Calculated properties

Formula & Space group & Case & Method & Remark & Result \\
\hline
cubic Sr$_2$ScCuO$_6$ (strontium scandium copper oxide) & Fm$\bar{3}$m & - & r²SCAN & - & volume 12 Å3/atom \\
orthorhombic Sc$_2$Co$_3$Cu$_2$Au$_2$ intermetallic & Fmm2 & - & MACE-MPA-0 (machine-learned potential) & - & volume 15 Å3/atom \\
monoclinic V$_2$Ru$_3$Ir$_3$ intermetallic & Pm & neutral point defect $\mathrm{Ru_{V}}$ (site 1 of 2), 32-atom cell & HSE12s & - & electronic density of states near the Fermi level (within about 0.4 eV) 0.565 states/eV per atom \\
orthorhombic PtGe$_2$ (platinum digermanide) & Pnnm & (110) slab, 12.7 Å film & WC & - & work function 4.3 eV \\
trigonal TaMoS$_2$Te$_2$ & P3m1 & point defect $\mathrm{As_{S}}$ (site 2 of 4), 1 in 12 & r²SCAN+rVV10 & - & electronic density of states near the Fermi level (within about 0.4 eV) 0.441 states/eV per atom; spin polarization ratio near the Fermi energy -8.29 %; net μ$_{spin}$ per cell 4.61 μB; maximum local spin moment 0.397 μB \\
monoclinic In$_3$Al$_3$As$_4$Sb$_2$ & Cm & neutral point defect $\mathrm{V_{As}}$ (site 4 of 4), 36-atom cell, from the pure elements & HSE06 & doubtful: it includes the strain energy of another functional's geometry & defect formation enthalpy ΔH$_f$ 3.1 eV \\
orthorhombic La$_6$In$_2$GaGe (lanthanum indium gallium germanide) & F222 & - & HSE06 & doubtful: it includes the strain energy of another functional's geometry & heat of formation -0.6 eV per atom \\
orthorhombic WMo$_3$C$_4$ (tungsten molybdenum carbide) & Pmn2$_1$ & neutral point defect $\mathrm{V_{Mo}}$ (site 3 of 3), 32-atom cell, from the pure elements & rev-vdW-DF2 & doubtful: it includes the strain energy of another functional's geometry & defect formation enthalpy ΔH$_f$ 6.1 eV \\